When Lu2MgS4 (Fd-3m) is calculated with DFT-PBEsol, the formation enthalpy is -1.93 eV/atom.

We ran DFT-PBEsol on substitutional gallium (Ga_Si) in elemental silicon (R-3m) (under -2.4% of biaxial strain in the (111) plane, 1 in 32) and found that its unit cell dimension a is 3.751 Å, its lattice parameter c is 9.555 Å, its average bond length at the dopant site (4 nearest neighbors) is 2.351 Å and its lattice volume change on a per-atom basis is 0.307 %.